DFT results

With ωB97X-D3(BJ), we obtain for the gas-phase oxidative addition Ru(Me-amd)2(CO) + HI → RuH(Me-amd)2I(CO) (Me-amd: N,N'-dimethylacetamidinate) a Ru partial charge in the first reactant (Hirshfeld scheme) of 0.47 e, an I–H bond length (reacting bond, second reactant) of 1.61 Å, a Mayer bond order in reactant 2 of the I–H bond involved in the reaction of 0.99 and a Hirshfeld charge at the I center of the second reactant of -0.06 e. Calculations on the homogeneous gas reaction in which Ru(CH₂CHCHCH₂)(CO)₂ oxidatively adds CH₄ to afford RuH(CH₂CHCHCH₂)(CH₃)(CO)₂ with ωB97X-D3(BJ) yield a Ru partial charge in the first reactant (Hirshfeld scheme) of 0.31 e, a C–H bond length (reacting bond, second reactant) of 1.10 Å, a Mayer bond order in reactant 2 of the C–H bond involved in the reaction of 1.00 and a Hirshfeld charge at the C center of the second reactant of -0.17 e.